* CsCuS (Cmcm), (100) surface, 5.3 Å film: optPBE-vdW VBM depth below vacuum 2.37 eV
* PdTeI2 (P2_1/m, No. 11), isolated sheet, N = 2 layers: TM VBM depth below vacuum 5.54 eV
* Ag2GeSSe2(100) surface (Cmc2_1, No. 36), 18.2-Å-thick slab: HSE06 hybrid DFT VBM depth below vacuum 5.93 eV
* Ba4AsBr5(100) surface (Immm, No. 71), 9.7-Å-thick slab: HSE03 VBM depth below vacuum 3.43 eV
* ordered Cd0.2Hg0.8S0.2Se0.8(100) surface (I-4m2, No. 119), 4.3-Å-thick slab: vdW-DF2 VBM depth below vacuum 5.69 eV
* AsP, Ge substituting for As in a sheet, 12.5% Ge: r2SCAN meta-GGA VBM depth below vacuum 5.60 eV
* InHg2AgS4(010) surface (Cm, No. 8), 10.3-Å-thick slab: r2SCAN meta-GGA VBM depth below vacuum 5.84 eV
* CsVCl6 (C2/m), (010) surface, 6.9 Å film: HSE06 hybrid DFT VBM depth below vacuum 7.89 eV
* Sn4GeS4Se6 (Cm), sheet, 1 layer: HSE06+D3(BJ) VBM depth below vacuum 6.60 eV
* ordered Sn0.625Ge0.375O (Pmm2, No. 25), isolated sheet, N = 2 layers: TM (remark: doubtful) VBM depth below vacuum 4.46 eV
* MoCsO3(001) surface (P2_1/m, No. 11), 14.2-Å-thick slab: BLYP VBM depth below vacuum 2.58 eV
* PbTe (P63/mmc), (11-20) surface, 9.0 Å film: HISS VBM depth below vacuum 4.97 eV [observed: PbTe (Fm-3m): ionisation energy 5 eV (photoemission threshold)]
* ReTe2 (P-1, No. 2), isolated sheet, 1L: HSE12 VBM depth below vacuum 5.18 eV
* ordered Mg0.2Cd0.8S0.6Te0.4(100) surface (I-4m2, No. 119), 8.6-Å-thick slab: HSE06 hybrid DFT VBM depth below vacuum 5.90 eV
* Ba3Se2Po(10-10) surface (P-3m1, No. 164), 12.3-Å-thick slab: DFT (PBEsol) VBM depth below vacuum 3.82 eV
* Sc4C2SbTe(11-20) surface (P-6m2, No. 187), 6.9-Å-thick slab: r2SCAN+SOC VBM depth below vacuum 4.18 eV
* ordered Ga0.4Al0.6N(110) surface (I4/mmm, No. 139), 8.2-Å-thick slab: DFT (PBEsol) VBM depth below vacuum 4.63 eV
* GeTe (P2_12_12_1, No. 19), isolated sheet, N = 2 layers: r2SCAN+rVV10 VBM depth below vacuum 4.91 eV
* CuLaS2(11-20) surface (P3m1, No. 156), 12.1-Å-thick slab: r2SCAN+rVV10 VBM depth below vacuum 4.09 eV
* Ba2CdAsBi(110) surface (Cmc2_1, No. 36), 13.7-Å-thick slab: DFT (PBEsol) VBM depth below vacuum 2.67 eV
* SnAgBaNaSe4(100) surface (I-4, No. 82), 14.8-Å-thick slab: r2SCAN meta-GGA VBM depth below vacuum 5.64 eV
* Y2NiF8 (C2/m), (110) surface, 11.0 Å film: HSE06 hybrid DFT VBM depth below vacuum 7.81 eV
* Ta2NbO6 (P42/mnm), (101) surface, 8.6 Å film: SCAN+rVV10 VBM depth below vacuum 5.04 eV
* Ga4HgSb4Te(11-20) surface (R3m, No. 160), 4.4-Å-thick slab: optPBE-vdW VBM depth below vacuum 5.05 eV
* CdSnZn2Te4 (I-4), (100) surface, 9.8 Å film: HSE06 hybrid DFT VBM depth below vacuum 5.56 eV
* CuSO4 (P2_1/m, No. 11), isolated sheet, 1L: r2SCAN+D4 (remark: not the ground state) VBM depth below vacuum 7.71 eV
* BiLuO4(001) surface (P2/c, No. 13), 5.4-Å-thick slab: r2SCAN meta-GGA VBM depth below vacuum 7.54 eV
* orthorhombic InAgSe2(010) surface, 4.3-Å-thick slab: HSEsol VBM depth below vacuum 6.23 eV
* In6PSb5(100) surface (C2, No. 5), 13.6-Å-thick slab: DFT-LDA VBM depth below vacuum 4.66 eV
* RuKO3(010) surface (P2_1/c, No. 14), 8.2-Å-thick slab: DFT (PBEsol) VBM depth below vacuum 4.35 eV
* LaH2Cl (R-3m, No. 166), isolated sheet, N = 3 layers: DFT-LDA VBM depth below vacuum 6.23 eV
* AgTaO3 (P4/mbm), (100) surface, 8.3 Å film: mTASK VBM depth below vacuum 5.69 eV